{"compound": "AgRu", "space_group": "No. 187", "method": "revPBE", "calculated band gap [eV]": 0.0}